OH-terminated amorphous SiO2 (4.1 OH nm⁻²), reaction O-H* + Hf(MeCp)2Me2 → O-Hf(MeCp)2Me* + CH4 (Hf(MeCp)2Me2 = dimethylbis(methylcyclopentadienyl)hafnium) at a full inhibitor layer of (dimethylamino)trimethylsilane (bound by SiMe3(NMe2) + H* → SiC3H9* + C2H7N; 2.8 per nm²), 1.45 nm² cell, gas at 10 Pa by transition-state theory on ωB97M-V//r2SCAN+rVV10 (remark: not checked against measurements; from a constrained structure, not a true saddle; one patch of a glass that a learned potential made; the slab has a lower form; with estimated vibrations) => Arrhenius activation energy referenced to the adsorbed state at 250 °C 2.22 eV, log10 of the forward rate constant from the adsorbed state (s⁻¹) at 250 °C -9.2, log10 of the reaction probability per surface collision at 250 °C -21.5
clean ruthenium (0001) surface, reaction Hf(NEtMe)4 → C12H31HfN4* + H* (by C-H scission; Hf(NEtMe)4 = tetrakis(ethylmethylamido)hafnium) at a full inhibitor layer of butanethiol (bound by BuSH → C4H9S* + ½ H2; 5.7 per nm²), 1.57 nm² cell, gas at 10 Pa by transition-state theory on optB88-vdW//r2SCAN+rVV10 (remark: not checked against measurements; from a constrained structure, not a true saddle; with estimated vibrations) => Arrhenius activation energy referenced to the adsorbed state at 250 °C 5.82 eV, log10 of the forward rate constant from the adsorbed state (s⁻¹) at 250 °C -46.3, log10 of the reaction probability per surface collision at 250 °C -59.1
bare W(110), reaction Hf(NMe2)4 → C8H23HfN4* + H* (by C-H scission; Hf(NMe2)4 = tetrakis(dimethylamido)hafnium) at a full inhibitor layer of (diethylamino)trimethylsilane (bound by SiMe3(NEt2) → SiC7H18N* + ½ H2; 2.0 per nm²), 1.48 nm² cell, gas at 10 Pa by transition-state theory on r2SCAN+rVV10 (remark: not checked against measurements; an unconfirmed saddle; the inhibitors move aside, over an unknown barrier; with estimated vibrations) => Arrhenius activation energy referenced to the adsorbed state at 250 °C 1.29 eV, log10 of the attempt frequency for reaction from the adsorbed state in s⁻¹ at 250 °C 8.5, log10 of the forward rate constant from the adsorbed state (s⁻¹) at 250 °C -4.0, log10 kr (reverse reaction, kr in s⁻¹) at 250 °C 5.1, log10 of the reaction probability per surface collision at 250 °C -16.0
clean molybdenum (110) surface, reaction [C6H5N]H* + ZnEt2 → [C6H5N]ZnEt* + C2H6 (ZnEt2 = diethylzinc) at a full inhibitor layer of aniline (bound by aniline → C6H6N* + ½ H2; 2.6 per nm²), 1.54 nm² cell, gas at 10 Pa by transition-state theory on r2SCAN+rVV10 (remark: not checked against measurements; with estimated vibrations) => Arrhenius activation energy referenced to the adsorbed state at 250 °C 1.24 eV, log10 of the attempt frequency for reaction from the adsorbed state in s⁻¹ at 250 °C 13.2, log10 of the forward rate constant from the adsorbed state (s⁻¹) at 250 °C 1.2, log10 kr (reverse reaction, kr in s⁻¹) at 250 °C -6.2, Arrhenius-form activation energy for release of the gaseous product from the surface at 250 °C 0.33 eV, base-10 logarithm of the Arrhenius A factor for release of the gaseous product from the surface, in s⁻¹, at 250 °C 13.5
OH-terminated amorphous Al2O3 (7.2 OH nm⁻²), reaction OH* + imidazole → N2C3H3* + H2O, 1.11 nm² cell, gas at 10 Pa by transition-state theory on rev-vdW-DF2//r2SCAN+rVV10 (remark: this method missed its lab check on sticking probabilities; one patch of a glass that a learned potential made; other bonds change too; the slab has a lower form) => Arrhenius activation energy referenced to the adsorbed state at 250 °C 1.44 eV, log10 of the forward rate constant from the adsorbed state (s⁻¹) at 250 °C -2.1, log10 kr (reverse reaction, kr in s⁻¹) at 250 °C 12.7, log10 of the reaction probability per surface collision at 250 °C -10.6
amorphous Si3N4 with 4.3 NH2 and 4.3 NH per nm², reaction N-H* + MoO2Br2 → N-MoO2Br* + HBr at a full inhibitor layer of acetic acid (bound by AcOH + NH2* → C2H3O2* + NH3; 4.3 per nm²), 1.16 nm² cell, gas at 10 Pa by transition-state theory on r2SCAN+rVV10 (remark: not checked against measurements; its edge-sharing tetrahedra may be unusually reactive; one patch of a glass that a learned potential made; the slab has a lower form; with estimated vibrations) => Arrhenius activation energy referenced to the adsorbed state at 400 °C 1.49 eV, log10 of the attempt frequency for reaction from the adsorbed state in s⁻¹ at 400 °C 13.2, log10 of the forward rate constant from the adsorbed state (s⁻¹) at 400 °C 2.0, log10 kr (reverse reaction, kr in s⁻¹) at 400 °C 9.8, log10 of the reaction probability per surface collision at 400 °C -8.3
AlN(0001) with θ(NH2) = 0.75 and θ(NH3) = 0.25 per top-layer Al atom, reaction N-H* + HfCp2Cl2 → N-Hf(C5H5)2Cl* + HCl (HfCp2Cl2 = dichlorobis(cyclopentadienyl)hafnium), 1.00 nm² cell, gas at 10 Pa by transition-state theory on ωB97M-V//r2SCAN+rVV10 (remark: r2SCAN+rVV10 missed its lab check on sticking probabilities; a higher saddle may lie on the way; an upper limit; the polar slab has an unscreened field) => Arrhenius activation energy referenced to the adsorbed state at 250 °C 1.93 eV, log10 of the forward rate constant from the adsorbed state (s⁻¹) at 250 °C -6.2, log10 of the reaction probability per surface collision at 250 °C -16.4
clean TiN(100), reaction WOCl4 → WOCl3* + Cl*, 1.16 nm² cell, gas at 10 Pa by transition-state theory on r2SCAN+rVV10 (remark: this method missed its lab check on sticking probabilities) => Arrhenius activation energy referenced to the adsorbed state at 250 °C 0.72 eV, log10 of the attempt frequency for reaction from the adsorbed state in s⁻¹ at 250 °C 12.8, log10 of the forward rate constant from the adsorbed state (s⁻¹) at 250 °C 5.9, log10 kr (reverse reaction, kr in s⁻¹) at 250 °C 5.0, log10 of the one-way (forward) rate per site in s⁻¹ at 250 °C, with no reverse reaction 4.1
clean copper (111) surface, reaction CoCp2 → Co(C5H5)* + C5H5* (CoCp2 = bis(cyclopentadienyl)cobalt) at a full inhibitor layer of acetylacetone (enol) (bound by Hacac → C5H7O2* + ½ H2; 2.7 per nm²), 1.48 nm² cell, gas at 10 Pa by transition-state theory on rev-vdW-DF2//r2SCAN+rVV10 (remark: not checked against measurements; a spectator ligand has slipped on or left its metal; from a constrained structure, not a true saddle; the inhibitors move aside, over an unknown barrier; with estimated vibrations) => Arrhenius activation energy referenced to the adsorbed state at 250 °C 1.90 eV, log10 of the forward rate constant from the adsorbed state (s⁻¹) at 250 °C -5.6, log10 kr (reverse reaction, kr in s⁻¹) at 250 °C 0.9, log10 of the one-way (forward) rate per site in s⁻¹ at 250 °C, with no reverse reaction -12.6
OH-terminated amorphous TiO2 (4.1 OH nm⁻²), reaction C5H13O3Si* + H2 → C5H14O3Si + H* at a full inhibitor layer of trimethoxy(propyl)silane (bound by Si(nPr)(OMe)3 + H* → SiC5H13O2* + CH4O; 2.0 per nm²), 1.46 nm² cell, gas at 10 Pa by transition-state theory on ωB97M-V//r2SCAN+rVV10 (remark: r2SCAN+rVV10 missed its lab check on layers' densities and losses; one patch of a glass that a learned potential made; with estimated vibrations) => Arrhenius activation energy referenced to the adsorbed state at 250 °C 1.98 eV, log10 of the forward rate constant from the adsorbed state (s⁻¹) at 250 °C -7.8, log10 kr (reverse reaction, kr in s⁻¹) at 250 °C 11.6, Arrhenius-form activation energy for release of the gaseous product from the surface at 250 °C 0.98 eV, log10 of the rate coefficient for desorption of the gaseous product in s⁻¹ at 250 °C 12.3, log10 of the reaction probability per surface collision at 250 °C -21.7
OH-terminated amorphous HfO2 (6.7 OH nm⁻²), reaction C2H5O* + H2O → EtOH + OH* at a full inhibitor layer of ethanol (bound by EtOH + OH* → C2H5O* + H2O; 5.9 per nm²), 1.19 nm² cell, gas at 10 Pa by transition-state theory on r2SCAN+rVV10 (remark: this method missed its lab check on layers' densities and losses; one patch of a glass that a learned potential made; the reference surface relaxed to a lower form) => Arrhenius activation energy referenced to the adsorbed state at 250 °C 0.64 eV, log10 of the attempt frequency for reaction from the adsorbed state in s⁻¹ at 250 °C 13.0, log10 of the forward rate constant from the adsorbed state (s⁻¹) at 250 °C 6.8, log10 kr (reverse reaction, kr in s⁻¹) at 250 °C 12.1, Arrhenius-form activation energy for release of the gaseous product from the surface at 250 °C 0.57 eV, base-10 logarithm of the Arrhenius A factor for release of the gaseous product from the surface, in s⁻¹, at 250 °C 17.5
bare Pt(111), reaction Hf(NMe2)4 → C8H23HfN4* + H* (by C-H scission; Hf(NMe2)4 = tetrakis(dimethylamido)hafnium) at a full inhibitor layer of trimethoxy(propyl)silane (bound by Si(nPr)(OMe)3 → SiC6H15O3* + ½ H2; 1.8 per nm²), less one molecule per cell,, 1.67 nm² cell, gas at 10 Pa by transition-state theory on optB88-vdW//r2SCAN+rVV10 (remark: not checked against measurements; with estimated vibrations) => Arrhenius activation energy referenced to the adsorbed state at 250 °C 0.94 eV, log10 of the forward rate constant from the adsorbed state (s⁻¹) at 250 °C 4.1, log10 kr (reverse reaction, kr in s⁻¹) at 250 °C 4.3, log10 of the reaction probability per surface collision at 250 °C 0.0
amorphous Si2N2O surface terminated with 1.7 NH2, 3.4 OH and 3.4 NH groups per nm², reaction O-H* + BCl3 → O-BCl2* + HCl, 1.18 nm² cell, gas at 10 Pa by transition-state theory on optB88-vdW//r2SCAN+rVV10 (remark: r2SCAN+rVV10 missed its lab check on sticking probabilities; a lower path may exist; a proton moves first, over the path's highest saddle; includes a surface proton's move; its edge-sharing tetrahedra may be unusually reactive; one patch of a glass that a learned potential made; the slab has a lower form) => Arrhenius activation energy referenced to the adsorbed state at 250 °C 0.21 eV, log10 of the forward rate constant from the adsorbed state (s⁻¹) at 250 °C 11.3
bare Ge(100), with buckled dimers (p(2×2)), reaction GeH4 → GeH3* + H*, 1.28 nm² cell, gas at 10 Pa by transition-state theory on r2SCAN+rVV10 (remark: this method missed its lab check on sticking probabilities; a lower path may exist) => Arrhenius activation energy referenced to the adsorbed state at 250 °C 0.57 eV, log10 of the attempt frequency for reaction from the adsorbed state in s⁻¹ at 250 °C 12.2, log10 of the forward rate constant from the adsorbed state (s⁻¹) at 250 °C 6.6, log10 kr (reverse reaction, kr in s⁻¹) at 250 °C -3.5, log10 of the one-way (forward) rate per site in s⁻¹ at 250 °C, with no reverse reaction -0.4
Cu2O(100) surface bearing 5.6 bridging OH groups per nm², representing the native oxide of copper, reaction [C4H9S]* + Ru(EtCp)2 → EtCp* + [C4H9S]Ru(EtCp) (Ru(EtCp)2 = bis(ethylcyclopentadienyl)ruthenium) at a full inhibitor layer of butanethiol (bound by BuSH + OH* → C4H9S* + H2O; 5.6 per nm²), 1.43 nm² cell, gas at 10 Pa by transition-state theory on r2SCAN+rVV10 (remark: not checked against measurements; a surface atom is drawn up, over an unknown barrier; an inhibitor lifts off the surface, over an unknown barrier; crowded by its periodic images; from a constrained structure, not a true saddle; with estimated vibrations) => Arrhenius activation energy referenced to the adsorbed state at 250 °C 6.11 eV, log10 of the attempt frequency for reaction from the adsorbed state in s⁻¹ at 250 °C 14.0, log10 of the forward rate constant from the adsorbed state (s⁻¹) at 250 °C -44.8
hydroxylated ZrO2(-111) in the monoclinic phase, with 4.5 bridging OH/nm², reaction O-H* + Ru(tmm)(CO)3 → O-Ru(CO)3(tmm·H)* (Ru(tmm)(CO)3 = tricarbonyl(trimethylenemethane)ruthenium) at a full inhibitor layer of 3-hexyne (bound by hexyne + H* → C6H11*; 3.0 per nm²), less one molecule per cell,, 1.33 nm² cell, gas at 10 Pa by transition-state theory on HSE06-D3(BJ)//r2SCAN+rVV10 (remark: not checked against measurements; the reference layer relaxed to a lower form; with estimated vibrations) => Arrhenius activation energy referenced to the adsorbed state at 250 °C 1.43 eV, log10 of the forward rate constant from the adsorbed state (s⁻¹) at 250 °C -0.6, log10 kr (reverse reaction, kr in s⁻¹) at 250 °C 1.5, log10 of the one-way (forward) rate per site in s⁻¹ at 250 °C, with no reverse reaction -9.8